First-principles data

When C17H9ClO3 in P-1 is calculated with r2SCAN with spin–orbit coupling, the hole-band spin splitting is 0.00 meV, the linear-in-k valence-band spin-splitting parameter is 0.00 eV Å, the conduction-electron spin splitting is 0.00 meV and the coefficient α of the linear-in-k spin splitting in the conduction band is 0.00 eV Å.
When CsRbZn2Sb2 in P-3m1 is calculated with r2SCAN with spin–orbit coupling, the hole-band spin splitting is 0.00 meV, the linear-in-k valence-band spin-splitting parameter is 0.00 eV Å, the conduction-electron spin splitting is 0.00 meV and the coefficient α of the linear-in-k spin splitting in the conduction band is 0.00 eV Å.
When orthorhombic LaGaO3 in Pnma is calculated with r2SCAN with spin–orbit coupling, the hole-band spin splitting is 0.00 meV, the linear-in-k valence-band spin-splitting parameter is 0.00 eV Å, the conduction-electron spin splitting is 0.00 meV and the coefficient α of the linear-in-k spin splitting in the conduction band is 0.00 eV Å.
We ran r2SCAN with spin–orbit coupling on SrAuO2 in C2/m and found that its hole-band spin splitting is 0.00 meV, its linear-in-k valence-band spin-splitting parameter is 0.00 eV Å, its conduction-electron spin splitting is 0.00 meV and its coefficient α of the linear-in-k spin splitting in the conduction band is 0.00 eV Å.
We ran r2SCAN with spin–orbit coupling on Zn(IO3)2 in P21 and found that its hole-band spin splitting is 5 meV, its conduction-electron spin splitting is 200 meV and its coefficient α of the linear-in-k spin splitting in the conduction band is 1.0 eV Å.
When Na2PbPa2O7 in Imm2 is calculated with r2SCAN with spin–orbit coupling, the hole-band spin splitting is 210 meV, the linear-in-k valence-band spin-splitting parameter is 0.96 eV Å, the conduction-electron spin splitting is 69 meV and the coefficient α of the linear-in-k spin splitting in the conduction band is 0.34 eV Å.
When La3Ti2TaO11 in Pmc21 is calculated with r2SCAN with spin–orbit coupling, the hole-band spin splitting is 0.00 meV and the conduction-electron spin splitting is 0.00 meV.
We ran r2SCAN with spin–orbit coupling on Li8P2Se in Immm and found that its hole-band spin splitting is 0.00 meV, its linear-in-k valence-band spin-splitting parameter is 0.00 eV Å, its conduction-electron spin splitting is 0.00 meV and its coefficient α of the linear-in-k spin splitting in the conduction band is 0.00 eV Å.
When CsSr2Nb3O10 in P4/mmm is calculated with r2SCAN with spin–orbit coupling, the hole-band spin splitting is 0.00 meV, the linear-in-k valence-band spin-splitting parameter is 0.00 eV Å, the conduction-electron spin splitting is 0.00 meV and the coefficient α of the linear-in-k spin splitting in the conduction band is 0.00 eV Å.
When Tl2LaYS4 in P2/m is calculated with r2SCAN with spin–orbit coupling, the hole-band spin splitting is 0.00 meV, the linear-in-k valence-band spin-splitting parameter is 0.00 eV Å, the conduction-electron spin splitting is 0.00 meV and the coefficient α of the linear-in-k spin splitting in the conduction band is 0.00 eV Å.
When C10H4Br2N4S4 in P21/c is calculated with r2SCAN with spin–orbit coupling, the hole-band spin splitting is 0.00 meV, the linear-in-k valence-band spin-splitting parameter is 0.00 eV Å, the conduction-electron spin splitting is 0.00 meV and the coefficient α of the linear-in-k spin splitting in the conduction band is 0.00 eV Å.
When Sn2Se3 in Pnma is calculated with r2SCAN with spin–orbit coupling, the hole-band spin splitting is 0.00 meV, the linear-in-k valence-band spin-splitting parameter is 0.00 eV Å, the conduction-electron spin splitting is 0.00 meV and the coefficient α of the linear-in-k spin splitting in the conduction band is 0.00 eV Å.